{"compound": "orthorhombic Li2Co3Mn5Se10", "space_group": "C222, No. 21", "method": "DFT-r2SCAN", "net magnetization [μB per atom]": 0.70}